r²SCAN+rVV10 with independent particles and HSE06's gap run on chalcopyrite AlCuS₂ (space group I-42d) finished: Abbe no. = 17.5, spread in the absorption edge across light polarizations = 0.16 eV, high-frequency dielectric constant ε∞ in the independent-particle approximation = 5.66, theoretical maximum solar cell efficiency for a film 500 nm thick = 1.8 %, α(589 nm) = 0.00 per μm
r²SCAN with independent particles and HSE06's gap run on barium scandium oxide Ba₂Sc₂O₅ (space group Ima2) finished: Abbe no. = 34.1, spread in the absorption edge across light polarizations = 0.31 eV, high-frequency dielectric constant ε∞ in the independent-particle approximation = 3.77, theoretical maximum solar cell efficiency for a film 500 nm thick = 0.0 %, α(589 nm) = 0.00 per μm
r²SCAN with independent particles and G0W0's gap run on LiSi2N3 (space group Cmc21) finished: Abbe no. = 61.0, spread in the absorption edge across light polarizations = 0.05 eV, high-frequency dielectric constant ε∞ in the independent-particle approximation = 3.63, theoretical maximum solar cell efficiency for a film 500 nm thick = 0.0 %, α(589 nm) = 0.00 per μm
an independent-particle absorption spectrum (r²SCAN, shifted to HSE06's gap) run on Nd6NpO12 (space group R-3) finished: Abbe no. = 31.5, independent-particle birefringence Δn in the long-wavelength limit = 0.046, spread in the absorption edge across light polarizations = 0.06 eV, zero-frequency IPA refractive index n(0) = 2.01, high-frequency dielectric constant ε∞ in the independent-particle approximation = 4.05, theoretical maximum solar cell efficiency for a film 100 nm thick = 0.0 %
r²SCAN with independent particles and G0W0's gap run on MgGa2SiN4 (space group I-42m) finished: Abbe no. = 39.0, spread in the absorption edge across light polarizations = 0.04 eV, high-frequency dielectric constant ε∞ in the independent-particle approximation = 4.30, theoretical maximum solar cell efficiency for a film 500 nm thick = 0.0 %, α(589 nm) = 0.00 per μm
an independent-particle absorption spectrum (r²SCAN, shifted to HSE06's gap) run on potassium sodium selenide KNaSe (space group Pnma) finished: Abbe no. = 12.1, absorption onset (α = 1 μm⁻¹) = 3.06 eV, independent-particle birefringence Δn in the long-wavelength limit = 0.021, spread in the absorption edge across light polarizations = 0.11 eV, zero-frequency IPA refractive index n(0) = 1.94, high-frequency dielectric constant ε∞ in the independent-particle approximation = 3.76
r²SCAN with independent particles and HSE06's gap run on SrGeTeO6 (space group P312) finished: Abbe no. = 52.3, spread in the absorption edge across light polarizations = 0.11 eV, high-frequency dielectric constant ε∞ in the independent-particle approximation = 3.15, theoretical maximum solar cell efficiency for a film 500 nm thick = 0.0 %, α(589 nm) = 0.00 per μm
an independent-particle absorption spectrum (r²SCAN, shifted to HSE06's gap) run on ZnMn2O4 (space group I41/amd) finished: Abbe no. = 15.5, independent-particle birefringence Δn in the long-wavelength limit = 0.246, zero-frequency IPA refractive index n(0) = 2.14, high-frequency dielectric constant ε∞ in the independent-particle approximation = 4.58, theoretical maximum solar cell efficiency for a film 50 nm thick = 1.9 %, calculated offset of the absorption edge above Eg = 0.09 eV; vs measured: refractive index = 2.1 (at 589 nm, least principal value)
r²SCAN with independent particles and HSE06's gap run on potassium lanthanum tungsten oxide KLaW₂O₈ (space group C2/m) finished: Abbe no. = 32.0, spread in the absorption edge across light polarizations = 0.14 eV, high-frequency dielectric constant ε∞ in the independent-particle approximation = 4.02, theoretical maximum solar cell efficiency for a film 500 nm thick = 0.0 %, α(589 nm) = 0.00 per μm
an independent-particle absorption spectrum (r²SCAN+rVV10, shifted to G0W0's gap) run on zinc beryllium selenide ZnBe₂Se₃ (space group Cmc2₁) finished: Abbe no. = 25.2, independent-particle birefringence Δn in the long-wavelength limit = 0.014, spread in the absorption edge across light polarizations = 0.15 eV, zero-frequency IPA refractive index n(0) = 2.33, high-frequency dielectric constant ε∞ in the independent-particle approximation = 5.45, calculated offset of the absorption edge above Eg = 0.16 eV
r²SCAN with independent particles and HSE06's gap run on stibioclaudetite (SbAsO3) (space group P21/c) finished: Abbe no. = 24.0, spread in the absorption edge across light polarizations = 0.23 eV, high-frequency dielectric constant ε∞ in the independent-particle approximation = 4.30, theoretical maximum solar cell efficiency for a film 500 nm thick = 0.0 %, α(589 nm) = 0.00 per μm
r²SCAN with independent particles and HSE06's gap run on lithium copper iodide LiCu₅I₆ (space group C2) finished: Abbe no. = 16.0, spread in the absorption edge across light polarizations = 0.01 eV, high-frequency dielectric constant ε∞ in the independent-particle approximation = 4.84, theoretical maximum solar cell efficiency for a film 500 nm thick = 3.9 %, α(589 nm) = 0.00 per μm
r²SCAN+rVV10 with independent particles and HSE06's gap run on rubidium sodium niobium sulfide Rb₂NaNbS₄ (space group Fddd) finished: Abbe no. = 12.3, spread in the absorption edge across light polarizations = 0.18 eV, high-frequency dielectric constant ε∞ in the independent-particle approximation = 3.99, theoretical maximum solar cell efficiency for a film 500 nm thick = 1.0 %, α(589 nm) = 0.00 per μm
r²SCAN+rVV10 with independent particles and HSE06's gap run on cesium lithium niobium sulfide Cs₂LiNbS₄ (space group Fddd) finished: Abbe no. = 13.1, spread in the absorption edge across light polarizations = 0.50 eV, high-frequency dielectric constant ε∞ in the independent-particle approximation = 4.15, theoretical maximum solar cell efficiency for a film 500 nm thick = 1.4 %, α(589 nm) = 0.00 per μm
r²SCAN with independent particles and HSE06's gap run on IO₆PbRb (space group P6₃22) finished: Abbe no. = 23.7, spread in the absorption edge across light polarizations = 0.00 eV, high-frequency dielectric constant ε∞ in the independent-particle approximation = 3.20, theoretical maximum solar cell efficiency for a film 500 nm thick = 0.6 %, α(589 nm) = 0.00 per μm
r²SCAN with independent particles and HSE06's gap run on rubidium indium tungsten oxide RbInW₂O₈ (space group P-3m1) finished: Abbe no. = 42.0, spread in the absorption edge across light polarizations = 0.03 eV, high-frequency dielectric constant ε∞ in the independent-particle approximation = 2.91, theoretical maximum solar cell efficiency for a film 500 nm thick = 0.0 %, α(589 nm) = 0.00 per μm
r²SCAN+U with independent particles and r²SCAN+U's gap run on calcium molybdenum oxide CaMo₂O₄ (space group Fd-3m) finished: Abbe no. = 23.3, high-frequency dielectric constant ε∞ in the independent-particle approximation = 4.43, α(589 nm) = 0.00 per μm, theoretical maximum solar cell efficiency for a film 50 nm thick = 0.2 %
r²SCAN with independent particles and HSE06's gap run on Ca2BiO2(AsO4) (space group Cmc21) finished: Abbe no. = 33.5, spread in the absorption edge across light polarizations = 0.92 eV, high-frequency dielectric constant ε∞ in the independent-particle approximation = 3.53, theoretical maximum solar cell efficiency for a film 500 nm thick = 0.0 %, α(589 nm) = 0.00 per μm
r²SCAN with independent particles and HSE06's gap run on ordered Mg₀.₇₅Hg₀.₂₅S (space group P-43m) finished: Abbe no. = 12.7, spread in the absorption edge across light polarizations = 0.00 eV, high-frequency dielectric constant ε∞ in the independent-particle approximation = 4.59
r²SCAN+rVV10 with independent particles and HSE06's gap run on potassium silver iridium chloride K₂AgIrCl₆ (space group P-3m1) finished: Abbe no. = 30.5, spread in the absorption edge across light polarizations = 0.00 eV, high-frequency dielectric constant ε∞ in the independent-particle approximation = 3.26, theoretical maximum solar cell efficiency for a film 500 nm thick = 0.6 %, α(589 nm) = 0.00 per μm
r²SCAN with independent particles and HSE06's gap run on protactinium tantalum oxide PaTaO₅ (space group Pbcm) finished: Abbe no. = 29.4, spread in the absorption edge across light polarizations = 0.10 eV, high-frequency dielectric constant ε∞ in the independent-particle approximation = 4.32, theoretical maximum solar cell efficiency for a film 500 nm thick = 0.0 %, α(589 nm) = 0.00 per μm
r²SCAN+U with independent particles and r²SCAN+U's gap run on zircon GdO₄V finished: Abbe no. = 17.0, spread in the absorption edge across light polarizations = 0.13 eV, high-frequency dielectric constant ε∞ in the independent-particle approximation = 4.65, α(589 nm) = 0.00 per μm, theoretical maximum solar cell efficiency for a film 50 nm thick = 0.1 %
r²SCAN+rVV10 with independent particles and HSE06's gap run on strontium copper oxide SrCu₂O₂ (space group I4₁/amd) finished: Abbe no. = 11.7, spread in the absorption edge across light polarizations = 0.18 eV, high-frequency dielectric constant ε∞ in the independent-particle approximation = 5.03, theoretical maximum solar cell efficiency for a film 500 nm thick = 3.2 %, α(589 nm) = 0.00 per μm
r²SCAN with independent particles and HSE06's gap run on Ag₃F₆Na₃O₆W₂ (space group R-3) finished: Abbe no. = 25.3, spread in the absorption edge across light polarizations = 0.03 eV, high-frequency dielectric constant ε∞ in the independent-particle approximation = 3.43, theoretical maximum solar cell efficiency for a film 500 nm thick = 0.0 %, α(589 nm) = 0.00 per μm